* La5Ti2O12 in #12, (001) facet, terminated by half a layer of La, with 2 O beneath: DFT (r2SCAN) isotropic part of the surface stress tensor (positive for tension) 0.9 N/m
* Y6MoO12 in #148, (0001) facet, terminated by 3 O, with 3 O and 3 Y beneath: DFT (r2SCAN) outward relaxation of surface O atoms relative to the slab center -0.10 Å